DFT results

amorphous InGaZnO₄, In atom (neighbours O at 2.13, 2.16, 2.17, 2.17, 2.18 and 2.20 Å; nearest metal In at 3.09 Å; 4.69 Å from the defect) at an O vacancy (charge +1; the missing O was bonded to 3 In and 1 Ga; nearest metals In at 2.0 Å, In at 2.1 Å, In at 2.4 Å, Ga at 2.4 Å and Ga at 2.9 Å) | r2SCAN (remark: a learned potential made the glass; this form is never the stable one in HSE06) | integrated s spin density within the atom's PAW sphere: 0.003 electrons | α minus β p-electron population in the atom's PAW sphere: 0.002 electrons | d component of the site-projected spin magnetisation (PAW sphere): 0.001 electrons
hexagonal vanadium disilicide | r²SCAN with spin–orbit coupling (remark: not checked against measurements) | S_F, summed over both spins: 17.4 Å⁻² | v_F (Fermi-surface average): 2.87 ×10⁵ m/s | g(E_F), electronic density of states per atom at the Fermi level: 0.645 states/(eV atom)
Si(CH₃)₃* on Al-terminated θ-CuAl₂(001) | r²SCAN+rVV10//rev-vdW-DF2 (remark: the same calculation in rev-vdW-DF2 missed its lab check) | ΔE_form with CH₄, SiH₄ and H₂ gases as the energy reference: 0.40 eV
O vacancy with added H near the amorphous HfO₂/amorphous In₃GaZn₂O₈ interface, z = 0.0 Å into amorphous HfO₂, with z = 0 at interface 2 | HSE06 (remark: one site in one model; the passivant doesn't stay bonded at the defect) | total spin moment in charge state +3: 0.00 μB | minimum bond length at the H atom (H–O bond), charge state +3: 0.987 Å | IAO atomic charge of H for the defect in charge state +3: 0.36 e
polar orthorhombic (Pca21) Hf0.5Zr0.5O2 with uncompensated vacancies on 1.56% of the O sites, (001) film at -2% biaxial strain, one quasi-random Hf16Zr16O63 cell, lowest unconstrained path found for polarization reversal in 32 formula units | r2SCAN (remark: not checked against measurements; the path passes a structure below both polar states; a path that begins at a vacancy wasn't tried) | ferroelectric switching barrier: 32.1 meV per formula unit
the gas-phase reaction Al(C2H5)2(MeCp) → Al(C2H5)2 + MeCp | r²SCAN-D4//PBE0-D3(BJ) (remark: not checked against measurements) | molar enthalpy of reaction at 298 K: 310.7 kJ mol⁻¹
reaction of the OH⁻ anion with In(OH)F(H₂O)–OIn(OH)₂(H₂O) (model compound for In₂O₃) that cleaves the In–O linkage in water, 3 more waters included explicitly, 1 mol dm⁻³ etchant, proceeds by hydrolysis | ωB97M-V/SMD//B3LYP-D4 (remark: this method missed its lab check; the metal has fewer neighbors than in many solids, so may react far more easily than its film; the metal may hold too few waters; ωB97M-V's barriers on metals are below measured ones; forms with a further bridge, which can be much lower, were left out) | gas-phase electronic contribution to ΔG‡ at 25 °C: -9.9 kJ mol⁻¹ | continuum solvation component of the Gibbs free energy barrier at 25 °C: 42.4 kJ mol⁻¹ | ΔZPE term of the free-energy barrier ΔG‡ at 25 °C: -0.2 kJ mol⁻¹ | thermal enthalpy correction to ΔG‡ (excluding ZPE) at 25 °C: -3.3 kJ mol⁻¹ | −TΔS‡ at 25 °C: 6.4 kJ mol⁻¹
isolated neutral Cl–Ba diatomic system, lowest-lying state found, central collision (b = 0), energy in the centre-of-mass frame | scalar-relativistic ωB97M-V (remark: not checked against measurements) | apsis of the collision at 1 eV: 1.960 Å | apsis of the collision at 3 eV: 1.884 Å | apsis of the collision at 10 eV: 1.709 Å | apsis of the collision at 30 eV: 1.464 Å | apsis of the collision at 100 eV: 1.154 Å | apsis of the collision at 300 eV: 0.858 Å